Simulation summary

Within r2SCAN+rVV10, Li₂PdF₄ (P2₁/c, #14) is found to have an electron effective mass in the lightest direction of 1.11 m_e, a DOS effective mass of electrons m_de of 5.42 m_e, an energy of the next band above the CBM at the same k-point, relative to the CBM of 0.31 eV, a minimum energy separation to the next conduction band for states near the CBM of 0.13 eV, a hole effective mass in the lightest direction of 0.50 m_e and a hole effective mass in the heaviest direction of 24.91 m_e.
KLu₂AgS₄ (R3m, #160) was studied in DFT-r2SCAN, where its electron effective mass in the lightest direction equals 0.56 m_e, its heaviest principal electron mass equals 4.91 m_e, its DOS effective mass of electrons m_de equals 2.45 m_e, its energy of the next band above the CBM at the same k-point, relative to the CBM equals 0.71 eV, its minimum energy separation to the next conduction band for states near the CBM equals 0.69 eV and its hole effective mass in the lightest direction equals 0.66 m_e.
Within r2SCAN+D4, CdSb₂O₄ (C2/m, #12) is found to have an electron effective mass in the lightest direction of 0.62 m_e, a heaviest principal electron mass of 1.24 m_e, a DOS effective mass of electrons m_de of 1.45 m_e, an energy of the next band above the CBM at the same k-point, relative to the CBM of 0.90 eV, a minimum energy separation to the next conduction band for states near the CBM of 0.26 eV and an absolute CBM offset between spin channels of 0.00 eV.